Relaxed structures from a DFT study of a Ga vacancy near the interface of pseudomorphic In0.5Ga0.5As on InP(001)

They can include metastable forms and reference structures, such as a clean host or a free molecule. Learned potentials proposed many of the starting structures, and made any amorphous part.

A periodic cell (As112Ga47In144P80, net moment 1 μB), relaxed in HSE06:
383
Lattice="11.8138 11.8138 0 -11.8138 11.8138 0 0 0 35.5036" pbc="T T T"
As -4.369 10.262 0.75
As -1.53 13.398 0.75
As -1.533 1.594 0.765
As 1.532 4.358 0.762
As -7.436 7.496 0.752
As -1.534 7.492 0.752
As 4.37 7.492 0.76
As 1.538 10.262 0.752
As 7.445 10.276 0.765
As -7.442 13.401 0.752
As 4.38 13.402 0.751
As -4.37 16.17 0.752
As 1.544 16.173 0.753
As 7.447 16.174 0.754
As -1.529 19.312 0.754
As 1.539 22.079 0.755
In 0.01 0.025 2.192
Ga 2.955 2.973 2.241
In -5.894 5.936 2.189
In -0.003 5.929 2.198
In 5.911 5.925 2.189
Ga -8.85 8.886 2.238
Ga -2.95 8.881 2.235
Ga 2.951 8.882 2.244
Ga 8.871 8.889 2.24
In -5.902 11.834 2.183
In 0.009 11.836 2.185
In 5.917 11.854 2.204
Ga -2.944 14.79 2.232
Ga 2.972 14.795 2.235
In 0.018 17.754 2.186
Ga -2.949 2.988 2.251
As -1.605 4.495 3.708
As 4.311 4.474 3.686
As -4.303 7.392 3.69
As 1.587 7.388 3.695
As -7.497 10.389 3.685
As -1.592 10.384 3.679
As 4.317 10.383 3.682
As 10.227 10.39 3.688
As -10.209 13.291 3.695
As -4.304 13.291 3.676
As 1.615 13.291 3.671
As 7.504 13.319 3.707
As -1.586 16.298 3.669
As 4.325 16.301 3.686
As -4.305 19.2 3.676
As 1.614 19.205 3.689
In -0.003 2.978 5.132
In -5.898 8.894 5.135
In -0.013 8.888 5.148
In 5.911 8.881 5.13
In -5.901 14.785 5.128
In 0.033 14.813 5.101
In 0.026 20.715 5.137
Ga 2.95 5.929 5.172
Ga -2.958 5.958 5.21
Ga -8.847 11.838 5.186
Ga -2.948 11.839 5.161
Ga 2.97 11.846 5.166
Ga 8.863 11.845 5.172
In 5.93 14.846 5.169
Ga -2.938 17.755 5.157
Ga 2.982 17.76 5.18
As 1.578 4.45 6.622
As 4.323 7.41 6.619
As -10.204 10.359 6.646
As -4.317 10.371 6.627
As 1.597 10.354 6.616
As 7.498 10.35 6.615
As -7.473 13.323 6.641
As -1.555 13.338 6.58
As 4.347 13.331 6.612
As 10.219 13.333 6.623
As -4.314 16.27 6.601
As 1.608 16.271 6.614
As -1.569 19.237 6.609
As 4.345 19.249 6.642
As -4.339 4.528 6.7
As -1.606 7.457 6.679
Ga -2.881 14.84 8.032
In -0.01 0.025 8.083
Ga -2.961 2.994 8.097
Ga 2.941 2.972 8.089
In -0.012 5.929 8.095
In 5.909 5.922 8.084
Ga -8.809 8.906 8.131
Ga 2.955 8.878 8.092
Ga 8.869 8.881 8.083
In -5.917 11.806 8.121
In 5.918 11.837 8.086
In 0.059 11.907 8.053
Ga 3.007 14.824 8.074
In 0.037 17.777 8.074
In -5.874 6.074 8.222
Ga -3.003 8.923 8.162
As 4.323 4.434 9.548
As 4.329 10.349 9.548
As -10.244 13.317 9.549
As 1.66 13.332 9.539
As -4.245 13.352 9.504
As -1.561 16.296 9.533
As -4.31 19.21 9.544
As -1.615 4.472 9.567
As 1.576 7.413 9.558
As 10.226 10.349 9.555
As -1.557 10.461 9.555
As 7.502 13.311 9.558
As 4.348 16.293 9.569
As 1.617 19.233 9.565
As -7.43 10.329 9.651
As -4.368 7.62 9.786
In -0.022 2.976 11.022
Ga 2.946 5.912 11.021
Ga -2.966 5.967 11.035
In 5.912 8.866 11.02
Ga -8.861 11.84 10.995
As -3.05 11.809 11.042
Ga 2.979 11.824 11.021
Ga 8.862 11.825 11.02
In -5.924 14.749 11.038
In 0.061 14.824 10.957
In 5.92 14.791 11.034
Ga -2.952 17.735 11.014
Ga 2.989 17.766 11.034
In 0.008 20.693 11.032
In -0.018 8.878 11.059
In -5.782 9.246 11.518
As -1.552 13.291 12.379
As 1.598 4.422 12.483
As -4.321 4.463 12.501
As -1.59 7.383 12.514
As 4.329 7.373 12.479
As -10.21 10.344 12.491
As 1.606 10.348 12.483
As 7.494 10.348 12.486
As -7.459 13.219 12.495
As 4.333 13.292 12.49
As 10.228 13.285 12.492
As -4.323 16.244 12.464
As 1.603 16.273 12.491
As -1.584 19.191 12.483
As 4.352 19.226 12.51
In -5.853 11.378 13.609
Ga -2.958 2.958 13.934
Ga -3.104 8.829 13.893
Ga 2.962 8.847 13.936
Ga 8.857 8.855 13.934
Ga -8.838 14.73 13.917
Ga -3.016 14.686 13.89
Ga 2.938 14.752 13.935
In 0.01 5.892 13.976
In -0.037 11.758 13.956
In 5.909 11.812 13.98
In -5.91 17.704 13.966
In -0.037 17.686 13.975
In 5.873 17.705 14.003
Ga 2.928 20.624 13.967
In 0.003 23.612 13.966
As -4.381 13.072 15.199
As -1.591 4.394 15.424
As 4.318 4.373 15.403
As 1.609 7.387 15.418
As -7.5 10.272 15.397
As -1.646 10.255 15.37
As 4.311 10.305 15.418
As 10.213 10.305 15.419
As -10.208 13.292 15.411
As 1.557 13.288 15.392
As 7.504 13.311 15.424
As -1.638 16.142 15.38
As 4.285 16.189 15.436
As -4.313 19.201 15.41
As 1.551 19.177 15.434
As -4.327 7.339 15.47
Ga -8.848 11.777 16.836
Ga -2.979 11.767 16.801
Ga 2.928 11.792 16.848
In -5.896 14.613 16.772
Ga -2.979 17.662 16.837
In 0.007 2.929 16.903
Ga -2.96 5.857 16.892
Ga 2.965 5.877 16.858
In -5.937 8.816 16.915
In -0.02 8.835 16.885
In 5.907 8.843 16.908
Ga 8.858 11.804 16.861
In -0.029 14.732 16.905
In 5.894 14.744 16.922
Ga 2.924 17.689 16.871
In -0.027 20.646 16.919
As 1.538 4.5 18.34
As -1.539 7.27 18.344
As 4.374 7.27 18.338
As -10.281 10.399 18.33
As -4.383 10.395 18.324
As 1.517 10.4 18.33
As 7.439 10.413 18.341
As -7.437 13.16 18.321
As -1.575 13.156 18.311
As 4.349 13.172 18.339
As 10.282 13.182 18.345
As -4.406 16.23 18.262
As 1.505 16.298 18.344
As -1.565 19.057 18.33
As -4.382 4.478 18.372
As 4.346 19.068 18.357
In 0.001 5.888 19.944
In -2.965 8.84 19.893
In 2.946 8.838 19.892
In -5.907 11.78 19.935
In -0.025 11.788 19.926
In 5.894 11.791 19.942
In -8.851 14.739 19.881
In -2.971 14.734 19.879
In 2.936 14.741 19.901
In 8.859 14.733 19.916
In -5.903 17.654 19.899
In -0.02 17.695 19.945
In -2.965 20.642 19.892
In 2.938 20.649 19.903
In 0.003 23.6 19.939
In 5.894 17.694 19.955
P 1.474 1.477 21.387
P -1.471 4.39 21.399
P -4.444 7.385 21.398
P 1.469 7.386 21.398
P -7.385 10.294 21.395
P -1.482 10.294 21.396
P 4.426 10.293 21.395
P -4.445 13.286 21.393
P 1.448 13.283 21.39
P 7.366 13.282 21.404
P -7.378 16.196 21.388
P -1.493 16.192 21.388
P 4.42 16.196 21.403
P -4.451 19.17 21.371
P 1.453 19.193 21.398
P -1.477 22.102 21.388
In 2.956 5.886 22.847
In 2.942 11.794 22.849
In -2.964 17.697 22.849
In 0.004 2.934 22.886
In -2.956 5.89 22.853
In -5.913 8.843 22.892
In -0.005 8.844 22.889
In 5.902 8.826 22.874
In -8.862 11.796 22.852
In -2.96 11.796 22.854
In 8.857 11.786 22.852
In -5.91 14.745 22.889
In -0.014 14.746 22.887
In 5.899 14.747 22.894
In 2.942 17.701 22.856
In -0.01 20.655 22.892
P 1.482 4.422 24.344
P -1.486 7.363 24.347
P 4.421 7.358 24.345
P -4.432 10.329 24.349
P 1.475 10.329 24.348
P 7.38 10.315 24.338
P -7.394 13.268 24.348
P 4.414 13.265 24.345
P 10.329 13.266 24.34
P -4.433 16.234 24.348
P 1.468 16.232 24.346
P 7.383 16.236 24.345
P -1.494 19.171 24.344
P 4.416 19.175 24.347
P 1.475 22.143 24.344
P -1.491 13.267 24.35
In 0.001 5.896 25.818
In 2.953 8.848 25.818
In -2.955 8.85 25.821
In -5.909 11.804 25.824
In -0.003 11.803 25.823
In 5.903 11.796 25.813
In -8.861 14.757 25.822
In -2.957 14.757 25.824
In 2.947 14.755 25.819
In 8.86 14.754 25.815
In -5.909 17.709 25.823
In -0.007 17.709 25.821
In 5.904 17.71 25.82
In -2.959 20.659 25.82
In 2.949 20.664 25.82
In -0.002 23.617 25.819
P -1.478 4.421 27.291
P -4.436 7.376 27.295
P 1.473 7.376 27.296
P -7.388 10.33 27.297
P -1.479 10.33 27.298
P 4.428 10.328 27.296
P -10.342 13.283 27.295
P -4.436 13.284 27.3
P 1.471 13.283 27.299
P 7.378 13.279 27.288
P -7.386 16.237 27.299
P -1.481 16.237 27.3
P 4.426 16.235 27.294
P -4.436 19.188 27.299
P 1.469 19.189 27.295
P -1.481 22.142 27.293
In 0 2.951 28.768
In -2.952 5.903 28.767
In 2.954 5.905 28.772
In -5.907 8.858 28.769
In 0.002 8.857 28.77
In 5.907 8.857 28.772
In -8.861 11.812 28.771
In -2.953 11.812 28.772
In 2.955 11.81 28.77
In 8.859 11.81 28.767
In -5.907 14.766 28.774
In 0 14.765 28.772
In 5.907 14.761 28.764
In -2.954 17.719 28.776
In 2.952 17.717 28.768
In -0.002 20.672 28.77
P -1.484 1.484 30.242
P 1.48 4.424 30.245
P -7.391 7.391 30.244
P -1.483 7.39 30.244
P 4.424 7.392 30.249
P -4.427 10.331 30.245
P 1.482 10.33 30.247
P 7.388 10.331 30.247
P -7.392 13.299 30.247
P -1.483 13.299 30.249
P 4.426 13.297 30.245
P 1.481 16.238 30.247
P 7.388 16.235 30.241
P -1.485 19.207 30.25
P 1.478 22.145 30.246
P -4.428 16.24 30.252
In 0.001 0.007 31.701
In -2.95 2.959 31.735
In 2.954 2.96 31.74
In -5.904 5.911 31.697
In 0.002 5.912 31.701
In 5.909 5.916 31.709
In -8.858 8.866 31.736
In -2.95 8.865 31.735
In 2.957 8.866 31.741
In 8.861 8.869 31.743
In -5.905 11.82 31.701
In 0.004 11.82 31.702
In 5.911 11.82 31.704
In -2.95 14.774 31.741
In 2.958 14.773 31.738
In 0.003 17.727 31.703
P -1.47 4.46 33.196
P 4.434 4.461 33.201
P -4.435 7.37 33.194
P 1.471 7.37 33.199
P 7.377 7.377 33.206
P -7.378 10.368 33.196
P -1.469 10.366 33.196
P 4.439 10.367 33.201
P 10.343 10.372 33.201
P -10.345 13.28 33.2
P -4.436 13.278 33.198
P 1.474 13.279 33.199
P 7.382 13.28 33.198
P -1.469 16.275 33.2
P 4.44 16.275 33.196
P 1.473 19.187 33.198
In -5.902 8.874 34.646
In 0.004 8.873 34.65
In 5.916 14.784 34.65
In 0.007 20.692 34.65
In 0.002 2.969 34.654
In -2.949 5.921 34.694
In 2.954 5.92 34.702
In 5.911 8.88 34.664
In -8.857 11.828 34.695
In -2.948 11.827 34.694
In 2.96 11.829 34.699
In 8.867 11.834 34.704
In -5.904 14.78 34.65
In 0.009 14.783 34.652
In -2.947 17.737 34.7
In 2.963 17.737 34.695

A periodic cell (As112Ga47In144P80, charge -1), relaxed in HSE06:
383
Lattice="11.8138 11.8138 0 -11.8138 11.8138 0 0 0 35.5036" pbc="T T T"
As -7.442 7.475 0.75
As 1.534 16.154 0.75
As 7.442 16.151 0.75
As -1.536 19.292 0.75
As -1.53 1.564 0.752
As 1.536 4.339 0.754
As -1.536 7.474 0.751
As 4.37 7.476 0.754
As -4.371 10.245 0.751
As 1.532 10.246 0.751
As 7.436 10.251 0.752
As -7.44 13.382 0.751
As -1.536 13.383 0.751
As 4.369 13.382 0.75
As -4.372 16.154 0.751
As 1.537 22.06 0.75
In -0.002 5.907 2.19
In 5.908 5.908 2.19
Ga -8.859 8.861 2.237
Ga -2.954 8.859 2.24
Ga 2.949 8.861 2.24
Ga 8.862 8.869 2.233
In -11.804 11.816 2.194
In -5.904 11.815 2.191
In -0.004 11.813 2.191
In 5.897 11.813 2.194
Ga -8.856 14.768 2.24
Ga -2.954 14.77 2.24
Ga 2.951 14.768 2.237
Ga 8.858 14.759 2.233
In 0 17.724 2.188
In 5.906 17.719 2.188
As -1.595 4.44 3.674
As 4.314 4.453 3.684
As -4.31 7.356 3.679
As 1.592 7.362 3.684
As -7.5 10.358 3.679
As -1.601 10.361 3.683
As 4.293 10.363 3.69
As 10.221 10.363 3.68
As -10.201 13.265 3.69
As -4.307 13.268 3.683
As 1.592 13.27 3.679
As 7.498 13.266 3.68
As -1.597 16.272 3.679
As 4.307 16.266 3.679
As -4.313 19.188 3.674
As 1.599 19.176 3.679
In 0.005 2.949 5.132
In -5.906 8.858 5.133
In -0.009 8.861 5.138
In 5.901 8.866 5.132
In -5.899 14.768 5.138
In -0.002 14.77 5.133
In 5.894 14.759 5.132
In 0.012 20.683 5.132
Ga -2.961 5.885 5.16
Ga 2.953 5.907 5.172
Ga -8.838 11.812 5.187
Ga -2.954 11.814 5.182
Ga 2.93 11.816 5.187
Ga 8.86 11.814 5.168
Ga -2.947 17.743 5.16
Ga 2.953 17.721 5.173
As -4.33 4.411 6.615
As 1.596 4.413 6.62
As -1.581 7.358 6.602
As 4.31 7.402 6.62
As -10.211 10.329 6.626
As -4.313 10.312 6.62
As 1.545 10.341 6.646
As 7.486 10.337 6.616
As -7.453 13.288 6.646
As -1.595 13.317 6.62
As 4.303 13.299 6.626
As 10.233 13.292 6.616
As 1.58 16.242 6.618
As -4.327 16.271 6.602
As -1.578 19.218 6.615
As 4.326 19.201 6.618
In 0.002 5.892 8.091
In 5.903 5.923 8.091
Ga -2.966 8.803 8.084
Ga -8.829 8.87 8.105
Ga 2.934 8.868 8.095
Ga 8.86 8.869 8.085
In -11.802 11.815 8.09
In -5.849 11.795 8.142
In -0.059 11.833 8.142
In 5.894 11.814 8.09
Ga -8.842 14.761 8.096
Ga -2.942 14.825 8.084
Ga 2.922 14.758 8.105
Ga 8.859 14.759 8.085
In 0.009 17.737 8.094
In 5.897 17.705 8.094
As -1.646 10.274 9.545
As -4.261 13.355 9.545
As -1.59 4.414 9.553
As 4.326 4.434 9.557
As -4.341 7.361 9.562
As 1.58 7.381 9.557
As -7.45 10.312 9.587
As 4.297 10.345 9.557
As 10.228 10.339 9.553
As -10.205 13.284 9.557
As 1.542 13.317 9.586
As 7.491 13.289 9.553
As 4.3 16.233 9.554
As -1.566 16.268 9.562
As -4.318 19.215 9.553
As 1.606 19.21 9.554
In 0.011 2.946 11.021
Ga -2.952 5.901 11.015
Ga 2.953 5.907 11.028
In -0.038 8.851 11.037
In 5.895 8.869 11.021
Ga -8.818 11.814 11.019
Ga 2.911 11.814 11.019
Ga 8.86 11.814 11.019
In -5.87 14.778 11.037
In 5.894 14.762 11.028
Ga -2.956 17.727 11.015
Ga 2.953 17.721 11.028
In 0.012 20.681 11.028
In -5.822 8.894 11.128
In -0.086 14.734 11.128
As -4.091 10.428 12.302
As -1.817 13.201 12.302
As -4.328 4.431 12.487
As 1.599 4.423 12.492
As -1.602 7.354 12.508
As 4.307 7.392 12.492
As -10.207 10.349 12.485
As 7.486 10.35 12.488
As 1.528 10.369 12.494
As -7.436 13.259 12.495
As 4.299 13.28 12.485
As 10.234 13.279 12.488
As -4.306 16.275 12.508
As 1.575 16.257 12.483
As -1.58 19.197 12.487
As 4.33 19.185 12.483
Ga -8.834 8.861 13.937
Ga -3.039 8.886 13.884
Ga 2.917 8.881 13.923
Ga 8.863 8.864 13.932
In -5.759 11.726 13.866
In -0.15 11.902 13.865
Ga -8.825 14.747 13.923
Ga -2.869 14.742 13.883
Ga 2.926 14.767 13.936
Ga 8.857 14.764 13.932
In 0 5.894 13.97
In 5.905 5.92 13.97
In -11.8 11.81 13.971
In 5.892 11.819 13.971
In 0.007 17.727 13.982
In 5.899 17.715 13.982
As -1.595 4.396 15.424
As 4.318 4.408 15.418
As -4.309 7.392 15.422
As 1.588 7.407 15.418
As -7.45 10.331 15.377
As -1.62 10.313 15.382
As 4.292 10.319 15.415
As 10.222 10.318 15.42
As -10.199 13.31 15.415
As -4.287 13.316 15.382
As 1.542 13.298 15.377
As 7.498 13.311 15.42
As -1.599 16.237 15.422
As 4.299 16.211 15.423
As -4.313 19.233 15.424
As 1.607 19.231 15.423
Ga -8.823 11.807 16.834
Ga -2.954 11.814 16.832
Ga 2.915 11.822 16.834
In 0.01 2.945 16.906
Ga -2.956 5.902 16.86
Ga 2.953 5.907 16.852
In -5.904 8.857 16.898
In -0.022 8.881 16.879
In 5.896 8.87 16.906
Ga 8.86 11.814 16.859
In -5.886 14.747 16.879
In -0.004 14.771 16.898
In 5.899 14.765 16.912
Ga -2.952 17.727 16.86
Ga 2.953 17.721 16.863
In 0.007 20.678 16.912
As -4.373 4.514 18.349
As 1.537 4.522 18.343
As -1.535 7.297 18.336
As 4.369 7.293 18.343
As -10.259 10.434 18.332
As -4.369 10.43 18.336
As 1.523 10.427 18.336
As 7.437 10.432 18.345
As -7.431 13.202 18.336
As -1.539 13.199 18.336
As 4.351 13.195 18.332
As 10.283 13.196 18.345
As -4.373 16.332 18.335
As 1.531 16.335 18.345
As -1.535 19.114 18.349
As 4.374 19.107 18.345
In -5.906 5.907 19.945
In -0.002 5.911 19.938
In -8.858 8.86 19.898
In -2.956 8.862 19.891
In 2.946 8.863 19.891
In 8.859 8.865 19.901
In -11.801 11.811 19.938
In -5.901 11.81 19.938
In -0.006 11.818 19.938
In 5.893 11.818 19.938
In -8.854 14.765 19.891
In -2.952 14.766 19.891
In 2.95 14.768 19.898
In 8.861 14.763 19.901
In -5.905 17.717 19.938
In -0.002 17.722 19.945
P 1.475 1.499 21.398
P -1.47 4.41 21.398
P -4.435 7.405 21.4
P 1.469 7.405 21.398
P 7.376 7.404 21.398
P -7.376 10.317 21.4
P -1.472 10.316 21.398
P 4.431 10.316 21.398
P -4.435 13.312 21.398
P 1.468 13.311 21.4
P 7.372 13.309 21.398
P -7.377 16.223 21.398
P -1.473 16.223 21.4
P 4.435 16.222 21.401
P 1.471 19.22 21.401
P -1.466 22.133 21.398
In 0.002 2.954 22.888
In -2.953 5.907 22.854
In 2.953 5.907 22.851
In -5.906 8.861 22.89
In -0.002 8.862 22.889
In 5.904 8.861 22.888
In -8.858 11.814 22.854
In -2.954 11.814 22.852
In 2.95 11.814 22.854
In 8.86 11.814 22.852
In -5.906 14.767 22.889
In -0.002 14.768 22.89
In 5.906 14.767 22.892
In -2.955 17.721 22.854
In 2.953 17.721 22.855
In 0 20.675 22.892
P -4.425 4.437 24.35
P 1.482 4.438 24.349
P -1.482 7.377 24.35
P 4.424 7.377 24.349
P -10.332 10.345 24.35
P -4.425 10.345 24.35
P 1.48 10.344 24.35
P 7.388 10.344 24.347
P -7.388 13.285 24.35
P -1.483 13.284 24.35
P 4.424 13.283 24.35
P 10.332 13.285 24.347
P -4.426 16.252 24.35
P 1.481 16.251 24.35
P -1.483 19.191 24.35
P 4.425 19.191 24.35
In -0.001 0.001 25.821
In -2.953 2.954 25.821
In 2.953 2.954 25.821
In -5.907 5.907 25.822
In 0 5.907 25.821
In 5.906 5.908 25.821
In -8.86 8.861 25.821
In -2.954 8.861 25.821
In 2.953 8.861 25.821
In 8.859 8.861 25.821
In -5.907 11.814 25.822
In -0.001 11.814 25.822
In 5.907 11.814 25.821
In -2.954 14.768 25.821
In 2.953 14.767 25.821
In -0.001 17.721 25.822
P 1.475 1.477 27.297
P -1.475 4.431 27.298
P 4.431 4.431 27.298
P -4.432 7.384 27.298
P 1.475 7.384 27.298
P 7.381 7.384 27.298
P -7.383 10.338 27.298
P -1.476 10.337 27.298
P 4.431 10.337 27.297
P 10.338 10.338 27.297
P -4.432 13.291 27.298
P 1.475 13.291 27.298
P 7.382 13.291 27.297
P -1.476 16.245 27.298
P 4.431 16.244 27.298
P 1.475 19.198 27.298
In 0 2.954 28.77
In -2.953 5.907 28.771
In 2.953 5.907 28.771
In -5.907 8.861 28.771
In 0 8.861 28.771
In 5.906 8.861 28.77
In -8.861 11.815 28.771
In -2.954 11.814 28.771
In 2.953 11.814 28.771
In 8.86 11.814 28.771
In -5.907 14.768 28.771
In -0.001 14.768 28.771
In 5.907 14.767 28.77
In -2.954 17.721 28.771
In 2.953 17.721 28.771
In -0.001 20.675 28.77
P -1.482 1.484 30.246
P -4.425 4.423 30.246
P 1.482 4.423 30.246
P -7.389 7.391 30.246
P -1.482 7.391 30.246
P 4.424 7.391 30.246
P -10.333 10.331 30.246
P -4.425 10.33 30.246
P 1.482 10.33 30.246
P 7.388 10.33 30.246
P -7.389 13.298 30.246
P -1.482 13.298 30.246
P 4.425 13.298 30.246
P -4.426 16.238 30.246
P 1.481 16.238 30.246
P -1.483 19.205 30.246
In 0 0.001 31.702
In -2.953 2.954 31.739
In 2.953 2.954 31.739
In -5.907 5.907 31.702
In 0 5.907 31.702
In 5.906 5.908 31.702
In -8.86 8.861 31.739
In -2.954 8.861 31.739
In 2.953 8.861 31.739
In 8.859 8.861 31.739
In -5.907 11.815 31.702
In -0.001 11.814 31.702
In 5.906 11.814 31.703
In -2.954 14.768 31.739
In 2.953 14.767 31.739
In -0.001 17.722 31.702
P -1.47 4.451 33.197
P 4.436 4.452 33.197
P -4.436 7.362 33.196
P 1.47 7.362 33.197
P -7.377 10.359 33.196
P -1.471 10.359 33.197
P 4.435 10.358 33.197
P 10.342 10.359 33.196
P -10.343 13.27 33.197
P -4.436 13.27 33.197
P 1.47 13.27 33.196
P 7.378 13.27 33.196
P -1.472 16.266 33.196
P 4.436 16.265 33.196
P -4.437 19.177 33.197
P 1.47 19.177 33.196
In 0.001 2.954 34.652
In -2.954 5.906 34.697
In 2.953 5.907 34.699
In -5.906 8.861 34.651
In -0.001 8.86 34.651
In 5.905 8.861 34.652
In -8.859 11.815 34.697
In -2.954 11.814 34.698
In 2.951 11.813 34.697
In 8.86 11.814 34.697
In -5.907 14.768 34.651
In -0.001 14.768 34.651
In 5.906 14.766 34.651
In -2.954 17.722 34.697
In 2.953 17.721 34.697
In 0 20.676 34.651
